a shorted capacitor of polar (Pca21) Hf0.5Zr0.5O2 (001) between Mo(110) electrodes, 8 cation planes thick, ordered alloy, bcc Mo strained to fit the film, single domain, polarization counted from cubic fluorite, with In in place of all the outermost cations and 1/2 O removed for each outermost cation at its top interface, polarized away from the top interface, at the interface that the polarization points toward / r2SCAN+rVV10 (remark: not checked against measurements; an interface reacted; the film reconstructed here) / number of contacts per unit area between film O and electrode Mo atoms: 12.6 per nm² / minimum d(O–Mo) across the interface (film O, electrode Mo): 2.09 Å / average O(film)–Mo(electrode) contact distance: 2.21 Å / number of contacts per unit area between film Hf and electrode Mo atoms: 12.6 per nm² / minimum d(Hf–Mo) across the interface (film Hf, electrode Mo): 2.82 Å / average Hf(film)–Mo(electrode) contact distance: 3.30 Å